1. Ba2TiO4 (P21/c), (010) surface, ending in half a plane of Ba2O2 over Ba, 2 O, Ti, O, O, Ti, 2 O, Ba and Ba2O2, from the bulk band edges: HSE electron affinity -0.55 eV